Simulation summary

Calculations on a sheet of Sr2SbPSe6 with PBE (remark: doubtful: the cell and its end members may not have kept one structure) yield a mixing energy relative to isostructural SrSbSe3 and SrPSe3 sheets of 9.078 meV atom⁻¹.